Computed values

With GGA-PBEsol, we obtain for Yb4Sb2O (I4/mmm) (remark: doubtful) an average first-shell bond length around the Yb site of 2.390 Å.